DFT results

K7PbBi2B15O30 (R32)
functional: r2SCAN shifted to the HSE06 gap with spin–orbit coupling
n⊥c (λ = 589 nm): 1.66
c-axis refractive index at 589 nm: 1.68